{"formula": "MgTl2HfTe4", "sg": "I-42m", "xc": "TM", "mean atomic volume [Å³ per atom]": 31.9}
{"formula": "In2GaAlN4", "sg": "Amm2", "case": "+1% [100] uniaxial strain", "xc": "PET-OMat-S+D3(BJ) (machine-learned potential)", "mean atomic volume [Å³ per atom]": 13.2}